Computed values

Formula  System  Method  Remark  net Rh deposition per ALD cycle at 100 °C [atoms/nm²]
Rh(211) surface under thermal ALD of Rh with [RhCl(PF3)2]2 and SiH4 supplied in turn  doses: 10 Pa for 2 s then 100 Pa for 10 s, with 5 s purges  a mean-field microkinetic model on r2SCAN+rVV10//rev-vdW-DF2 (worse than guessing on published processes)  this model missed its lab check; every site acts as a step edge in the model; some by-products' volatility is assumed; saturation is unsure, as dense layers rebuild the surface; the slab's lower magnetic state isn't used; no growth of Rh, with solid Si favoured; that may be false, as this functional puts deposition too far uphill  0.00